First-principles data

The reaction La* + 3 Cl* + 3 HBr(g) → La vacancy + LaBr3(g) + 3 HCl(g) at a top La atom (originally bonded to 8 Cl) on LaCl3(10-10) slab (lateral cell area of 1.96 nm²) was studied in ωB97M-V//r²SCAN+rVV10 (remark: r2SCAN+rVV10 missed its lab check on which materials etch), where its overall reaction energy per atom removed equals 5.28 eV.
Within r2SCAN, an O atom (bonded to 1 In and 2 Ga; 2.57 Å from the defect) at interstitial H (charge -1; as a hydroxyl; nearest metals Ga at 2.5 Å, In at 2.6 Å, In at 2.7 Å, Zn at 2.8 Å and In at 2.8 Å) in amorphous indium gallium zinc oxide with an atomic ratio of In:Ga:Zn = 3:1:1 (remark: such values missed their lab check; a learned potential made the glass; it may ionize in a larger cell; metals trap two of the electrons, and in HSE06 such forms are almost never as stable as charge +1) is found to have a quadrupole coupling C_Q of ¹⁷O of 4.63 MHz and a field-gradient asymmetry η of 0.18.
Within DD-PBE0 on HSE06 geometries, F on O's site next to La on Al's site in α-Al2O3 (R-3c) (charge 0, spin 1/2, about C1 symmetry, nucleus: O with 4 Al at 1.87 to 2.01 Å, 2.01 Å from the atom with the most spin) (remark: this charge is never the stable one) is found to have an isotropic ¹⁷O hyperfine coupling a of -45.2 MHz, an axial ¹⁷O hyperfine coupling b (A∥ = a + 2b) of -4.48 MHz, a quadrupole coupling eQVzz/h of ¹⁷O of 2.32 MHz and a net spin on the atom (in its Voronoi cell) of 0.033 electrons.
Within HSE06 on r²SCAN geometries, a Ga atom (bonded to 4 O at 1.80 to 1.89 Å) in amorphous In-Ga oxide (In:Ga = 1:2) (defect-free, quenched sample 5) (remark: such values missed their lab check; a learned potential made the glass) is found to have a quadrupole coupling C_Q of ⁷¹Ga of -18.4 MHz.
a freestanding Hf0.5Zr0.5O2 membrane with (001) faces and 4 cation layers, derived from the antipolar orthorhombic Pbca polymorph (clean slab, Hf and Zr on alternating planes, indexed to a 10.0 × 5.2 × 5.1 Å bulk cell) was studied in r²SCAN on r²SCAN+rVV10 geometries (remark: not checked against measurements; it may have no barrier to the lower form; only metastable), where its surface energy (mean of both faces) equals 1.9 J/m2, its energy relative to the bulk monoclinic (P21/c) phase equals 803.0 meV per cation and its magnitude of the difference between its faces' vacuum levels equals 0.00 eV.
WBr5 adsorbed on Si-terminated tetragonal WSi2(112) precovered with 4.8 CH3 per nm² (1.24 nm² cell) was studied in rev-vdW-DF2 (remark: the surface itself rearranges; the layer rearranges into a higher form than its reference, and a lower one may exist), where its shortest bond from adsorbate W to surface Si equals 2.45 Å, its shortest bond from adsorbate W to surface W equals 3.28 Å, its shortest bond from adsorbate Br to surface W equals 2.69 Å, its shortest bond from adsorbate Br to surface Si equals 2.51 Å and its longest W-Br bond length within the adsorbate equals 2.68 Å.
Within PBEsol, the band of the rock of CH3 bonded to N (the 2nd highest in wavenumber of 3 such; one mode per cell) at the reacting site before the step O-H* + (O)2Hf(C5H5)(NMe2)* → (O)3Hf(C5H5)* + HNMe2 (earlier: HfCp(NMe2)3 binds at O-H and loses NMe2 as HNMe2, then the grafted group loses NMe2 as HNMe2 to another O-H) on amorphous SiO2 with 4.1 OH per nm² (1.5 nm² cell) (remark: such values missed their lab check in r2SCAN+rVV10; one small patch, and a learned potential made the glass) is found to have a harmonic wavenumber of 1099 cm-1.
An O atom (bonded to 1 In and 2 Ga; to 1 In, 2 Ga and 1 Zn without the defect; 3.42 Å from the defect) at interstitial H (charge -1; as a hydroxyl; nearest metals Ga at 2.5 Å, Ga at 2.5 Å, Ga at 2.7 Å, Ga at 2.9 Å and Zn at 2.9 Å) in amorphous indium gallium zinc oxide with an atomic ratio of In:Ga:Zn = 1:4:1 was studied in r2SCAN (remark: not checked against measurements; a learned potential made the glass; metals trap two of the electrons, and in HSE06 such forms are almost never as stable as charge +1; includes a lasting rearrangement of the glass; without the cell's charged background, about 0.2 eV higher per unit of positive charge; with the core hole its sign may differ), where its initial-state O 1s binding-energy shift (relative to its element's mean in the defect-free film) equals -0.48 eV and its initial-state O 1s binding-energy shift (relative to the same atom without the defect) equals -0.59 eV.
Within r2SCAN, near-interface H interstitial in SiO2/Si(111) (0.8 Å into amorphous SiO2 from interface 2, bonded to 1 O at charge +1 and to 1 Si at charge -1, EF at the Si VBM, H2 molecule reference) (remark: one site in one model; its rebonding leaves an atom further out short of a bond; not checked against measurements) is found to have a formation energy (charge 0) of 1.22 eV.
Within HSE06, Si on Ga's site next to interstitial H in zinc-blende GaP (F-43m) (charge +1, spin 1/2, about C3v symmetry, nucleus: P with 1 H at 1.62 Å and 3 Ga at 2.34 Å, with the most spin) (remark: this charge is never the stable one) is found to have a net spin on the atom (in its Voronoi cell) of 0.367 electrons, a net s spin on the atom (in its PAW sphere) of 0.019 electrons, a net p spin on the atom (in its PAW sphere) of 0.247 electrons and a net d spin on the atom (in its PAW sphere) of -0.002 electrons.
the elementary step BH3* → BH2* + H* on O-covered Mo(110) with 10.7 preadsorbed O atoms per nm² (simulation cell of 1.12 nm² in the surface plane) was studied in harmonic transition-state theory on r²SCAN+rVV10//rev-vdW-DF2 (remark: the same calculation in rev-vdW-DF2 missed its lab check on clean surfaces' barriers; the layer rearranges into a higher form than its reference, and a lower one may exist; the layer rearranges into a lower form than its reference; the layer has a lower arrangement that the search missed), where its log10 of the backward rate constant in s⁻¹ (300 °C, per site at unit coverages) equals 9.8.
Within LAK on r²SCAN geometries, an O atom (bonded to 2 In and 1 Ga; to 2 In, 1 Ga and 1 Zn without the defect; 2.75 Å from the defect) at interstitial H (charge +1; as a hydroxyl; nearest metals Zn at 2.6 Å, In at 2.6 Å, In at 2.7 Å, Zn at 2.9 Å and Ga at 3.2 Å) in amorphous InGaZnO4 generated with a cooling rate of 270 K/ps (remark: such values missed their lab check; a learned potential made the glass; includes a lasting rearrangement of the glass) is found to have a quadrupole coupling C_Q of ¹⁷O of 4.57 MHz.
Within r²SCAN+rVV10, the band of the antisymmetric Ge-Si stretch of SiH2 bonded to two Ge (one mode per cell) at the reacting site before the step SiH2* → Si* + H2(g) (bridging the two atoms of one dimer (Ge and Ge)) on Si(001)-2×1 surface with an Ge top layer, H-covered apart from the reacting site (lateral cell size 2.4 nm²) (remark: not checked against measurements; less sure, as it couples to atoms that were held) is found to have an infrared intensity (per cell, field normal to the surface) of 0.0 km/mol.
Within r2SCAN, an O atom (bonded to 1 In and 3 Zn; 2.82 Å from the defect) at an O vacancy holding one H (charge +1; as H on metal; the missing O was bonded to 3 In; nearest metals In at 2.0 Å, In at 2.0 Å, In at 2.2 Å, Zn at 3.3 Å and In at 3.6 Å) in amorphous InZnO_x (In/Zn = 5/1) (remark: such values missed their lab check; a learned potential made the glass) is found to have a quadrupole coupling C_Q of ¹⁷O of -2.40 MHz and a field-gradient asymmetry η of 0.68.
Within transition-state theory with Eckart tunneling on ωB97M-V//ωB97X-D3(BJ), the Zn(C2H4)(C2H5) + CH4 abstraction channel of the gas-phase Zn(C2H5)2 + CH3 reaction is found to have a log10 of the reaction probability per collision (100 °C, high-pressure limit) of -8.9, a log10 of the reaction probability per collision (200 °C, high-pressure limit) of -7.9, a log10 of the reaction probability per collision (300 °C, high-pressure limit) of -7.3 and a log10 of the reaction probability per collision (400 °C, high-pressure limit) of -6.7.
gaseous FeH(CO)3 (name: tricarbonylhydridoiron) was studied in binary-encounter-Bethe (BEB) theory on G0W0 levels//ωB97X-D3(BJ) (remark: not checked against measurements), where its total electron-impact ionization cross section at 8 eV equals 0.00369 Å², its total electron-impact ionization cross section at 10 eV equals 0.296 Å², its total electron-impact ionization cross section at 12 eV equals 0.842 Å², its total electron-impact ionization cross section at 15 eV equals 1.66 Å², its total electron-impact ionization cross section at 20 eV equals 3.90 Å² and its total electron-impact ionization cross section at 30 eV equals 7.95 Å².
Zn on Sn's site next to Zn on Sn's site in rutile SnO2 (P42/mnm) (charge -3, spin 1/2, about Cs symmetry, nucleus: O with 1 Sn at 2.10 Å and 2 Zn at 2.15 to 2.21 Å, with the most spin) was studied in HSE06, where its net p spin on the atom (in its PAW sphere) equals 0.739 electrons.
A Zn atom (bonded to 4 O; 2.30 Å from the defect) at an O vacancy holding one H (charge -1; as H on metal; the missing O was bonded to 1 In and 2 Zn; nearest metals Zn at 1.6 Å, Zn at 1.8 Å, In at 1.8 Å, Zn at 2.8 Å and In at 2.9 Å) in amorphous indium gallium zinc oxide with an atomic ratio of In:Ga:Zn = 1:1:4 was studied in HSE06 on r²SCAN geometries (remark: such values missed their lab check; a learned potential made the glass; metals trap two of the electrons, and in HSE06 such forms are almost never as stable as charge +1), where its quadrupole coupling C_Q of ⁶⁷Zn equals -31.9 MHz.
Within rev-vdW-DF2, solid Ba(diglyme)2(C2H12B2N)2 (C2H12B2N has SMILES [BH3-][N+]([BH3-])(C)C) (molecular crystal, sp. gr. P21/c, Z(primitive) = 4) is found to have a mean Ba-O bond length of 2.911 Å, a mean Ba-B bond length of 3.169 Å, a shortest intermolecular B-H contact of 2.69 Å, a shortest intermolecular H-H contact of 2.05 Å and a shortest intermolecular C-H contact of 2.74 Å.
An O atom (neighbours Ga at 1.81 Å (which has 4 O), Zn at 2.04 Å (5 O), In at 2.11 Å (6 O)) in amorphous indium gallium zinc oxide with an atomic ratio of In:Ga:Zn = 1:2:1 (undefected host, quenched structure no. 7, broadening width 1 eV, energies corrected to reproduce the experimental peak in ZnO) was studied in r²SCAN with half a core hole (remark: not checked against measurements; a learned potential made the glass), where its peak cross-section of the O K-edge absorption (1st of 3 peaks) equals 0.95 Mb, its peak cross-section of the O K-edge absorption (2nd of 3 peaks) equals 0.92 Mb and its peak cross-section of the O K-edge absorption (3rd of 3 peaks) equals 1.02 Mb.
The mean spectrum of 8 random O atoms in amorphous Ga-Zn oxide (Ga:Zn = 1:1) (defect-free, quenched sample 3, 1 eV broadening, energy scale calibrated to ZnO's measured peak) was studied in r²SCAN with half a core hole (remark: such values missed their lab check; a learned potential made the glass), where its onset of the O K-edge absorption (where the cross-section reaches 0.25 Mb) equals 532.55 eV, its centroid of the O K-edge absorption (over 528 to 548 eV) equals 539.18 eV and its peak energy of the O K-edge absorption (the only peak) equals 537.9 eV.
Within TASK on r²SCAN+rVV10 geometries, a short-circuited metal-insulator-metal stack (metal: Pt(111), insulator: wurtzite AlN(0001)) (8 cation planes thick, fcc Pt strained to fit the film, abrupt single-domain model, with 1/3 H added for each outermost cation at its top interface, polarized toward the top interface) (remark: the same calculation in HSE06 missed its lab check; an electrode reconstructed) is found to have an electron barrier (interface that the polarization points away from) of 4.40 eV, an electron barrier (interface that the polarization points toward) of 4.29 eV, a hole barrier (interface that the polarization points away from) of 1.60 eV and a hole barrier (interface that the polarization points toward) of 1.71 eV.
Within r2SCAN, zinc-blende-type AlN alloyed with In and Y at cation fractions of 12.5% and 12.5%, respectively (fully relaxed, single Al36In6Y6N48 SQS) (remark: not checked against measurements) is found to have a lattice constant a of 4.555 Å.
An In atom (bonded to 6 O; 3.96 Å from the defect) at interstitial H (charge +1; as a hydroxyl; nearest metals Zn at 2.5 Å, In at 2.6 Å, In at 2.6 Å, In at 3.3 Å and Zn at 3.4 Å) in amorphous indium gallium zinc oxide with an atomic ratio of In:Ga:Zn = 4:1:1 was studied in r2SCAN (remark: not checked against measurements; a learned potential made the glass; without the cell's charged background, about 0.2 eV higher per unit of positive charge; with the core hole its sign may differ), where its initial-state In 1s binding-energy shift (relative to its element's mean in the defect-free film) equals 0.00 eV and its initial-state In 1s binding-energy shift (relative to the same atom without the defect) equals 0.05 eV.
the reaction Ru(CH2CHCHCH2)(PhEt)* + O* → Ru(cyclo[C(CH2CH2)CHCHCHCHCH])(CH2CHCHCH2)* + OH* on Ru(10-15) precovered with 5.9 O per nm² (1.69 nm² cell, PhEt: ethylbenzene) was studied in r²SCAN+rVV10//rev-vdW-DF2 (remark: the same calculation in rev-vdW-DF2 missed its lab check on clean surfaces' barriers; the layer rearranges into a higher form than its reference, and a lower one may exist; the search may have missed a lower arrangement of the layer; the clean surface's cell may differ in width; the clean surface's value is doubtful; further bonds break past the saddle), where its energy of the transition state less that on the clean surface, both relative to the gas equals 2.22 eV.
An O atom (bonded to 1 In and 3 Zn; 3.95 Å from the defect) at interstitial H (charge -1; as a hydroxyl; nearest metals Zn at 2.7 Å, In at 2.7 Å, Zn at 2.8 Å, Zn at 3.1 Å and Zn at 3.1 Å) in amorphous InZnO_x (In/Zn = 1/2) was studied in HSE06 on r²SCAN geometries (remark: such values missed their lab check; a learned potential made the glass; it may ionize in a larger cell; metals trap two of the electrons, and in HSE06 such forms are almost never as stable as charge +1; includes a lasting rearrangement of the glass), where its quadrupole coupling C_Q of ¹⁷O equals -2.00 MHz.
the polar Pca2₁ phase of ZrO2 with 6.25 cat.% Tb and compensating vacancies on 1.56% of O sites (cell relaxed to zero stress, single Zr30Tb2O63 SQS, all units switched together via the tetragonal structure) was studied in LDA (remark: not checked against measurements), where its switching barrier equals 25.9 meV per formula unit, its energy of the reversed state relative to the start, with the dopants left in place equals 13.6 meV per formula unit and its spontaneous polarization (half the charge switched along c) equals 50.0 μC/cm².
the aqueous acid etch step on an oxidized Hf nitride surface (cluster HfF3-NHHf(OH)3, Hf-N bond hydrolyzed with H3O⁺) (microsolvated by 3 additional H2O, c(etchant) = 1 mol/L, bond hydrolysis) was studied in B3LYP-D4/C-PCM (remark: this method missed its lab check; the metal has fewer neighbors than in many solids, so may react far more easily than its film; the metal may hold too few waters; ωB97M-V's barriers on metals are below measured ones; forms with a further bridge, which can be much lower, were left out), where its Gibbs energy rise at 25 °C (between the two points that set ωB97M-V's barrier) equals 61.5 kJ/mol.
Si on Hf's site (3.1 Å into the monoclinic HfO2(010) from the electrode's outer plane; nearest its centre are Si at 0.0 Å, O at 1.6 Å and O at 1.6 Å) in a stack of m-HfO2(010) with TiN(001) top and bottom electrodes was studied in PBEsol on r²SCAN geometries (remark: atoms' shifts narrowly missed their lab check; one small model of the interface; the stack has a lower, rebuilt form; includes a wider rearrangement of the stack), where its initial-state O 1s binding-energy shift caused by the defect (one atom 3.4 Å from the defect's centre, the higher in value of 2 sorts there) equals 0.37 eV, its initial-state Ti 2p binding-energy shift caused by the defect (one atom 3.5 Å from the defect's centre) equals -0.08 eV and its initial-state Hf 4f binding-energy shift caused by the defect (one atom 3.5 Å from the defect's centre) equals 0.29 eV.
aqueous-phase [Cr(C2H4NO2)(OH)(H2O)3]+ (octahedral, quartet, ligand bound by 1 amine N and 1 carboxyl O; ligand, in any protonation state: glycinate) was studied in B3LYP-D4/C-PCM with no outer waters, where its O-H bond length of the most positive H equals 0.972 Å, its zero-point energy equals 419.0 kJ/mol and its coordination number of Cr equals 6.
An O atom (neighbours Zn at 1.81 Å (which has 3 O), Zn at 1.85 Å (4 O), Zn at 1.94 Å (4 O)) in amorphous indium gallium zinc oxide with an atomic ratio of In:Ga:Zn = 2:1:3 (undefected host, quenched structure no. 5, broadening width 1 eV, energies corrected to reproduce the experimental peak in ZnO) was studied in r²SCAN with a full core hole (remark: not checked against measurements; a learned potential made the glass), where its peak cross-section of the O K-edge absorption (1st of 3 peaks) equals 0.90 Mb, its peak cross-section of the O K-edge absorption (2nd of 3 peaks) equals 0.90 Mb and its peak cross-section of the O K-edge absorption (3rd of 3 peaks) equals 0.62 Mb.
Within r2SCAN, F at an interstitial site complexed with substitutional Mg on the Ga site in wurtzite GaN (charge 0, Cs symmetry, local vibrational mode: the 6th highest of 6, in a phonon gap) is found to have a share of the mode's kinetic energy (on a Ga 2.71 Å from the defect's Mg) of 0.02 and an angle of the motion from the c axis (for the defect's Mg) of 83 degrees.